DFT results

Q: What does DFT (PBEsol) give for tetragonal B1 Fe1 Y1 in P4/nmm, No. 129 (remark: doubtful: it relaxed to a cell whose proportions differ from the given one's by over 8%)?
A: The density of states within about 0.4 eV of the Fermi level is 0.973 states/eV per atom, the spin polarisation near the Fermi level is -21.52 % and the largest spin moment on one atom is 0.799 μB.